DFT results

DFT (LDA) gives a neutral chromium antisite on the tin site in ZnCr2SnO6 [R3] (40-atom supercell) a cell spin magnetic moment of 26 Bohr magnetons and a largest local magnetic moment (spin contribution) of 2.801 Bohr magnetons.

N12 gives a niobium-on-hafnium substitution (4-fold site) in HfZrS3Te [P2/m] (1/4 substitution) (remark: doubtful) a cell spin magnetic moment of 0.240 Bohr magnetons and a largest local magnetic moment (spin contribution) of 0.104 Bohr magnetons.

MS-B86bl gives an antimony-on-magnesium substitution (site 1 of 3) in Mg3MoO6 [R3] (1/21 substitution) a cell spin magnetic moment of 3 Bohr magnetons and a largest local magnetic moment (spin contribution) of 0.774 Bohr magnetons.

rSCAN gives a niobium-on-indium substitution in delafossite copper indium oxide [R-3m] (1/7 substitution) (remark: doubtful: the moment doesn't fit the electron count, so bands are partly filled on this k-mesh) a cell spin magnetic moment of 0.894 Bohr magnetons and a largest local magnetic moment (spin contribution) of 0.736 Bohr magnetons.

DFT-r2SCAN gives a nitrogen-on-oxygen substitution (site 3 of 3) in Cs3ReO5 [Cmcm] (1/20 substitution) a cell spin magnetic moment of 1 Bohr magnetons and a largest local magnetic moment (spin contribution) of 0.681 Bohr magnetons.

r2SCAN+D3(BJ) predicts that Sb substituting for Zn (site 1 of 2) in CdZn2S3 [R3m] (1 in 8) has a cell spin magnetic moment of 1 Bohr magnetons and a largest local magnetic moment (spin contribution) of 0.328 Bohr magnetons.

DFT (LDA) predicts that Sb substituting for P in a sheet of AgP2VS6 (1 in 4) (remark: not the ground state) has a cell spin magnetic moment of 4 Bohr magnetons and a largest local magnetic moment (spin contribution) of 1.759 Bohr magnetons.

DFT-PBEsol gives Fe substituting for Mn in Sc2MnS4 [C2/m] (1 in 4) a cell spin magnetic moment of 1 Bohr magnetons and a largest local magnetic moment (spin contribution) of 4.031 Bohr magnetons.

DFT-r2SCAN predicts that a tin-on-antimony substitution (site 1 of 3) in Ca2TiPd3Sb4 [C222] (1/12 substitution) (remark: doubtful) has a cell spin magnetic moment of 1.445 Bohr magnetons.

DFT-r2SCAN gives a nitrogen-on-oxygen substitution in cesium plutonyl chloride [C2/m] (dopant: N, 25%) a cell spin magnetic moment of 3 Bohr magnetons and a largest local magnetic moment (spin contribution) of 2.279 Bohr magnetons.

LAK predicts that a neutral vacant cadmium site (site 2 of 4) in MgCd2S3 [Cm] (36-atom supercell) has a cell spin magnetic moment of 2 Bohr magnetons and a largest local magnetic moment (spin contribution) of 0.256 Bohr magnetons.

DFT-PBEsol predicts that a neutral H interstitial in BaBr2 [P31m] (27-atom cell) has a cell spin magnetic moment of 1 Bohr magnetons and a largest local magnetic moment (spin contribution) of 0.219 Bohr magnetons.

DFT-PBEsol predicts that an erbium-on-scandium substitution in thortveitite-type scandium pyrogermanate (1/6 substitution) has a cell spin magnetic moment of 3 Bohr magnetons and a largest local magnetic moment (spin contribution) of 2.872 Bohr magnetons.

BEEF-vdW gives a neutral vacant gallium site in Fe6Ga2B [P31m] (27-atom supercell) (remark: doubtful) a cell spin magnetic moment of 42.16 Bohr magnetons.

rVV10 gives a tin-on-gallium substitution (site 3 of 7) in InGa7Te3Se5 [P3m1] (1/21 substitution) (remark: doubtful) a cell spin magnetic moment of 0.241 Bohr magnetons and a largest local magnetic moment (spin contribution) of 0.039 Bohr magnetons.

optB88-vdW predicts that Bi substituting for Ti in LiNbO3-type MgTiO3 [R3c] (1 in 8) has a cell spin magnetic moment of 1 Bohr magnetons and a largest local magnetic moment (spin contribution) of 0.161 Bohr magnetons.